Calculated properties

amorphous InGaZnO4 (cooled at 270 K/ps), O atom (bonded to 3 Ga and 1 Zn; 3.10 Å from the defect) at interstitial H (charge -1; as a hydroxyl; nearest metals Zn at 2.5 Å, Ga at 2.8 Å, In at 2.9 Å, Zn at 3.0 Å and Ga at 3.1 Å) by LAK on r²SCAN geometries (remark: such values missed their lab check; a learned potential made the glass; metals trap two of the electrons, and in HSE06 such forms are almost never as stable as charge +1; includes a lasting rearrangement of the glass) -> ¹⁷O quadrupole coupling C_Q (eQV_zz/h) 3.33 MHz